First-principles data

Formula & Space group & Case & Theory & Remark & Migration barrier (in all three dimensions) [eV] & Solution energy at the highest saddle (against bulk V) [eV] \\
\hline
TaC & #225 & interstitial vanadium diffusion & RPBE on r2SCAN geometries & not checked against measurements & 0.92 & 8.50 \\